Calculated properties

r2SCAN+SOC predicts that hole carriers in Bi₂GeO₅ (C2/c) (remark: The holes are so heavy that they may hop rather than move in bands, which the calculation assumes) has a Seebeck coefficient at 600 K and a carrier concentration of 1e+18 cm⁻³ of 805 uV/K, a Seebeck coefficient at 600 K and a carrier concentration of 1e+19 cm⁻³ of 607 uV/K, a Seebeck coefficient at 600 K and a carrier concentration of 1e+20 cm⁻³ of 408 uV/K and a Seebeck coefficient at 600 K and a carrier concentration of 1e+21 cm⁻³ of 207 uV/K.

HSE06 gives CaYCuSe₂S (Cmcm) a high-frequency relative permittivity of 6.53, a refr. index of 2.56, a Δn of 0.100, a reflectance R (hν < E_g) of 0.191 and an electronic contribution to the polarizability of 20.5 Å³ per formula unit.

r2SCAN gives Ba₂NdSbO₆ (R3̄) a maximum phonon frequency of 741 cm⁻¹, a ⟨ω_ph⟩ of 284 cm⁻¹, a first-moment Debye temperature of 544 K, a max. phononic bandgap width of 100 cm⁻¹, a phonon zero-point energy E_ZP of 52.8 meV per atom and a constant-volume specific heat capacity at 298 K of 0.324 J g⁻¹ K⁻¹.

r2SCAN predicts that Rh₂(SeO₃)₃ (P6₃/m) has an average self-force constant of Rh of 481 N/m, an average self-force constant of Se of 509 N/m and an average self-force constant of O of 243 N/m.